[optB88-vdW//rev-vdW-DF2] Ni(tmeda)Cl2* + AlI2* -> Ni(tmeda)Cl* + AlClI2* on the Al-terminated (10-11) surface of Ni2Al3, tmeda: tetramethylethylenediamine (remark: this method puts whole depositions too far uphill): reaction energy (each species adsorbed separately) = -0.68 eV
[r²SCAN] WC (P-6m2), Be on W's site (remark: not checked against measurements; may not be converged with the cell's size): solution energy (against bulk Be and bulk W) = 4.70 eV
[HSE] HfZrO4 (Pc), Al on Zr's site next to Si on Hf's site, polar orthorhombic phase, Hf and Zr in alternate (001) planes, charge 0, spin 1/2, about C1 symmetry, nucleus: Zr with 7 O at 2.03 to 2.33 Å, 3.58 Å from the atom with the most spin (remark: a lower, rearranged state exists; the isotropic part lacks core polarization): axial ⁹¹Zr hyperfine coupling b (A∥ = a + 2b) = -0.23 MHz
[GGA-PBEsol] Ru 2-mer on Si(111) with a complete CH3 termination of one CH3 on every top Si atom, lowest form found, unreacted with the surface (remark: the same calculation in r2SCAN+rVV10 missed its lab check; an atom lies within the surface; the lowest form lies wholly beneath the top layer; the flat form isn't level): energy per atom relative to the bulk metal = 1.08 eV, binding energy per atom against free atoms (positive if bound) = 6.69 eV
[rev-vdW-DF2] single Ir-for-Si substitution in the terminating Co/Si plane of CoSi(100): height of Ir above the clean surface's top atoms = 0.14 Å, displacement of Ir from the lattice site = 0.23 Å, distance from Ir to the nearest Co = 2.42 Å, distance from Ir to the nearest Si = 2.57 Å, Bader charge of Ir = -0.52 e, largest displacement of a host atom = 0.12 Å
[PBEsol on r2SCAN geometries] VN (P-6m2), Ni atom occupying a vanadium lattice site (Ni_V), rich limits set by the pure elements or spontaneous vacancies, ignoring other compounds (remark: not checked against measurements): solution energy (V-rich, Ni from bulk Ni) = 3.94 eV, solution energy (N-rich, Ni from bulk Ni) = 1.19 eV
[LDA on r2SCAN+rVV10 geometries] substrate-free Hf0.5Zr0.5O2 film 6 cation layers thick, cut parallel to the (001) plane of the monoclinic P21/c crystal, Hf and Zr in alternate planes, 2×1 cell, bare, doped with 1 Ca for Hf and 1 O vacancy per 53 Å² cell, dopants in the outermost cation layer at the face with the lower vacuum level before doping (remark: not checked against measurements): solution energy (taking up rock-salt CaO and giving off monoclinic HfO2) = -1.209 eV per Ca, change on doping in the vacuum-level step (face with the higher vacuum level before doping minus face with the lower vacuum level before doping) = 0.91 eV
[HSE] bixbyite In2O3, Ir atom occupying an In lattice site (Ir_In), charge +3, spin 3/2, on the In site with 6 O at a mean 2.18 Å, about S6 symmetry, nucleus: In with 6 O at 2.12 to 2.29 Å, 6.11 Å from the atom with the most spin, mean of 6 alike (remark: the isotropic part lacks core polarization): principal ¹¹⁵In hyperfine value (smallest in size) = -2.66 MHz, principal ¹¹⁵In hyperfine value (middle in size) = -3.05 MHz, principal ¹¹⁵In hyperfine value (largest in size) = -3.14 MHz
[GGA-PBEsol] a-SiO2 terminated by OH at an areal density of 4.1 nm⁻², band of the antisymmetric C-H stretch of CH3 bonded to O (the higher in wavenumber of 2 such; 3 modes per cell) at the reacting site after the step O-H* + O-Hf(OMe)3* → (O)2Hf(OMe)2* + MeOH (earlier: Hf(OMe)4 monomer binds at O-H and loses OMe as MeOH), 1.5 nm² cell (remark: such values missed their lab check in r2SCAN+rVV10; one small patch, and a learned potential made the glass; the product may have lower forms): harmonic wavenumber (intensity-weighted mean) = 2994 cm-1
[r2SCAN on HSE06 geometries] α-Al2O3, Pt atom occupying an Al lattice site (Pt_Al), charge +2, spin 1/2, about C1 symmetry, nucleus: O with 3 Al at 1.92 to 2.11 Å and 1 Pt at 1.95 Å, 1.95 Å from the atom with the most spin: quadrupole coupling eQVzz/h of ¹⁷O = -5.61 MHz, net spin on the atom (in its Voronoi cell) = 0.047 electrons
[r²SCAN] AlNi (Pm-3m), cleavage fracture on (210) planes, cut between atomic planes 0.64 Å apart, with Ni outermost on one side and Al on the other (remark: r2SCAN probably overstates the clean faces' magnetism): traction (at a rigid opening of 0.15 Å) = 14.6 GPa, traction (at a rigid opening of 0.3 Å) = 23.0 GPa, traction (at a rigid opening of 0.45 Å) = 26.9 GPa, traction (at a rigid opening of 0.6 Å) = 28.2 GPa, traction (at a rigid opening of 0.8 Å) = 27.0 GPa, traction (at a rigid opening of 1.05 Å) = 24.3 GPa
[CCSD(T)//ωB97X-D3(BJ)] gas-phase abstraction Si(CH3)3(N(CH3)2) + Br → Si(CH2)(CH3)2(N(CH3)2) + HBr: reaction enthalpy at 298 K = 55.7 kJ/mol
[r²SCAN] ZnO, In-H pair (In_Zn–H_i), net spin 1 μB at charge +1 and 0 μB at charge 0, in a metastable form at charge +1 (remark: one charge is never the lowest (negative U); the pair isn't bound at some charges; such energies were too low in their lab check): vertical emission energy if radiative (electron capture at charge +1) = 0.11 eV, vertical photoionization energy (hole release from charge +1) = 1.15 eV
[r²SCAN] In-Ga-O in the amorphous phase (In:Ga at. ratio 1:5), Ga atom (bonded to 4 O; 2.54 Å from the defect) at an O vacancy holding one H (charge -1; as H on metal; the missing O was bonded to 1 In and 2 Ga; nearest metals Ga at 1.4 Å, Ga at 1.6 Å, In at 2.4 Å, Ga at 2.8 Å and Ga at 3.4 Å) (remark: such values missed their lab check; a learned potential made the glass; metals trap two of the electrons, and in HSE06 such forms are almost never as stable as charge +1): quadrupole coupling C_Q of ⁷¹Ga = 21.7 MHz, field-gradient asymmetry η = 0.85
[r²SCAN] Cl dopant at the coincident-lattice interphase boundary between Ru(0001) and body-centred cubic Ta(110), substituting on the most compressed Ru site, one solute atom per 0.76 nm², matched at 6:5 surface cells, rotated by 19.5°, Ta strained by 0.2% and -1.8% (remark: not checked against measurements; an idealized interface, with no sites tried inside the Ta): segregation energy from a substitutional site in bulk Ru (negative if bound) = -0.21 eV
[G0W0@ωB97X-D3(BJ)//ωB97X-D3(BJ)] gaseous c-C4F8, name: octafluorocyclobutane: binding energy of occupied level 1 (counted from the highest, with levels of like energy grouped) = 12.4 eV, binding energy of occupied level 2 (counted from the highest, with levels of like energy grouped) = 14.3 eV, binding energy of occupied level 3 (counted from the highest, with levels of like energy grouped) = 16.1 eV, binding energy of occupied level 4 (counted from the highest, with levels of like energy grouped) = 16.5 eV, binding energy of occupied level 5 (counted from the highest, with levels of like energy grouped) = 17.0 eV, binding energy of occupied level 6 (counted from the highest, with levels of like energy grouped) = 17.7 eV
[DD-RSH-CAM] Al3GaP4 (P-43m), Au interstitial defect (Au_i), an ordered alloy (remark: a lower state may be missing; spin-orbit coupling matters here, and is left out; less sure for a partly filled d or f shell; this method missed its lab check): transition level above valence band (+1/-1) = 1.84 eV, transition level below conduction band (+1/-1) = 0.62 eV
[optB86b-vdW on r2SCAN geometries] Al2Pt (Fm-3m), vacancy-mediated W diffusion, on Al's site, paired with a vacancy of Al, rich limits set by the pure elements or spontaneous vacancies, ignoring other compounds (remark: the same calculation in r2SCAN missed its lab check; diffusion in real samples may be far faster): activation energy of diffusion with equilibrium vacancies (Pt-rich) = 2.55 eV, activation energy of diffusion with equilibrium vacancies (Al-rich) = 3.87 eV
[HSE06 on r2SCAN geometries] amorphous In-Ga-Zn oxide (In:Ga:Zn = 1:3:2), Ga atom (neighbours O at 1.86, 1.89 and 1.94 Å; H at 1.57 Å; nearest metal Ga at 2.78 Å; 1.57 Å from the defect) at an O vacancy holding one H (charge +1; as H on metal; the missing O was bonded to 2 Ga and 1 Zn; nearest metals Ga at 1.8 Å, Zn at 2.0 Å, Ga at 2.8 Å, Zn at 3.3 Å and Ga at 3.5 Å) (remark: such values missed their lab check; a learned potential made the glass; includes a lasting rearrangement of the glass; the sign means little, as η is near 1): quadrupole coupling C_Q of ⁷¹Ga = -23.0 MHz, field-gradient asymmetry η = 0.90
[rev-vdW-DF2] Mo(N(CH3)2)4 adsorbed on Mo(321) precovered with 3.0 N(CH3)2 per nm², 1.67 nm² cell (remark: this method missed its lab check on clean surfaces; an adsorbed state may be short-lived): change in adsorption energy from the clean surface (positive if weaker) = 2.30 eV
[DD-r2SCAN] rutile TiO2, Ti vacancy (V_Ti), net spin 0 μB at charge -2 and 1 μB at charge -3, in a metastable form at charge -3 (remark: one charge is never the lowest (negative U); depends on the cell's size; such values missed their lab check): vertical photoionization energy (electron release from charge -3) = 1.34 eV
[r²SCAN] fcc Cu Σ3(112)[1-10] symmetrical tilt grain boundary with Au solute, substituting on the most open Cu site, one solute atom per 0.63 nm² (remark: this method missed its lab check): segregation energy from a substitutional site in bulk Cu (negative if bound) = -0.23 eV
[GGA-PBEsol] a single Al adatom on Au(111) under 3% of biaxial compression (remark: not checked against measurements): hopping diffusion barrier in the easiest direction = 0.109 eV, barrier for exchange with a surface atom = 0.391 eV
[harmonic transition-state theory on RPBE//rev-vdW-DF2] reaction HfCp2Cl2* + H* → HfCp2Cl* + HCl* on Si-terminated HfSi(210) (axes b < c < a) (remark: freeing the products takes more than this barrier; no saddle, and the path may rise further; a reactant or product has no intact minimum): log10 of the forward rate constant in s⁻¹ (200 °C, per site at unit coverages) = -3.3, log10 of the forward rate constant in s⁻¹ (300 °C, per site at unit coverages) = -0.4, log10 of the forward rate constant in s⁻¹ (400 °C, per site at unit coverages) = 1.7
[r2SCAN on r2SCAN+rVV10 geometries] free-standing HfO2 slab (parent phase: polar orthorhombic Pca21, orientation: (011), cation layers: 8), polar axis c, with 1 HCl taken up on each face per 37 Å² cell (remark: not checked against measurements; includes the effect of the field from its faces' net charge; the bare film is only metastable; it may have no barrier to the lower form; only metastable): energy change from the bare film (per HCl taken up, negative if favorable) = -2.382 eV
[r²SCAN] interstitial B at the coincidence interface of C54 TiSi2(001) with N-terminated wurtzite AlN(000-1), one solute atom per 0.79 nm², matched at 4:9 surface cells, rotated by 0.1°, AlN strained by 2.5% and 1.9%, with a the shortest axis and c the longest (remark: this method missed its lab check; an idealized interface, with no sites tried inside the AlN; the fracture surfaces are metastable; may not be fully relaxed; the conductor would break within itself first; includes a transfer of charge that parted faces wouldn't have): Rice-Wang change in the work of separation per solute atom (negative if embrittling) (solute on the AlN fracture surface) = -1.87 eV, change in the work of separation per area (solute on the AlN fracture surface) = -0.38 J/m²
[r²SCAN] Zr-site K in amorphous Zr41Si11N48, mean over sites (remark: not checked against measurements; a learned potential made the glass; only 2 sites gave a value; sites were chosen for an easy hop of the host's atom): binding energy to a neighbouring Zr vacancy (positive if they attract) = -0.16 eV, barrier to hop into a neighbouring Zr vacancy = 0.69 eV, activation energy of the vacancy hop relative to Zr's own (barrier difference less binding) = -1.48 eV
[LAK on r2SCAN geometries] amorphous mixed oxide of indium, gallium and zinc in the atomic proportions 2:3:1, O atom (bonded to 1 In and 2 Ga; 3.67 Å from the defect) at an O vacancy (charge +2; the missing O was bonded to 1 In and 2 Ga; nearest metals Ga at 2.2 Å, In at 2.2 Å, Ga at 2.8 Å, Zn at 3.0 Å and In at 3.1 Å) (remark: such values missed their lab check; a learned potential made the glass): quadrupole coupling C_Q of ¹⁷O = 5.23 MHz
[RPBE//rev-vdW-DF2] reaction Ru(Me-amd)2(CO)2* + O* → Ru(CH3NC(CH3)NCH2)(Me-amd)(CO)2* + OH* on Ru(10-15) precovered with 5.9 O per nm², 1.69 nm² cell, Me-amd: N,N'-dimethylacetamidinate (remark: the layer rearranges into a higher form than its reference, and a lower one may exist; the search may have missed a lower arrangement of the layer): activation barrier from the separately adsorbed reactants = 1.50 eV
[r2SCAN on HSE06 geometries] cubic diamond (C), Mg-S pair (Mg_C–S_C), charge +1, spin 1/2, about C3v symmetry, nucleus: C with 3 C at 1.47 to 1.59 Å and 1 Mg at 1.82 Å, with the most spin, mean of 3 alike: net spin on the atom (in its Voronoi cell) = 0.174 electrons
[ωB97M-V//ωB97X-D3(BJ)] gaseous Ni(PH2)Cl: ground-state spin multiplicity = 3
[PBEsol on r2SCAN geometries] CoSi2 (Fm-3m), Hf atom occupying a Si lattice site (Hf_Si) (remark: not checked against measurements): solution energy (against bulk Hf and bulk Si) = 0.80 eV